Computed values

Compound  System  Method  Energy relative to the unstrained cell [meV/atom]  Mean in-plane stress, positive in tension [GPa]
β-W  +1.2% biaxial strain in the (110) plane  EAM (force field)  4.378  3.940